Computed values

formula, symmetry, functional, formation energy per atom [eV atom⁻¹]
tetragonal MgHfPd4Zn2, P4/mmm, r2SCAN meta-GGA, -0.67